LDA gives Sr2TiSnO6 in I4/m (+1.5% uniaxial strain along [001], other dimensions held) a conduction-band effective mass of 0.56 m_e.

PBE gives NbTaLi2O6 in #146 (-0.75% biaxial strain in the (0001) plane) an a-axis length of 5.148 angstrom, a lattice constant c of 14.02 angstrom, a density of 5.941 g/cm3, an avg. NN distance rNN of 1.934 angstrom, a shortest Nb–neighbor distance in the first coordination shell of 1.901 angstrom and a longest Nb–neighbour distance in the first coordination sphere of 2.120 angstrom.